DFT results

PBEsol run on Ag2CrInO4 [C2/m] (remark: not the ground state) finished: mean distance from the Ag site to its 2 nearest neighbours = 2.067 Å
r2SCAN run on AgGaSe2 [P42/m] (remark: doubtful: two programs disagree under PBEsol) finished: mean distance from the Ag site to its 2 nearest neighbours = 2.493 Å
r2SCAN run on AgCu3O2 [P2] finished: mean distance from the Ag site to its 2 nearest neighbours = 2.146 Å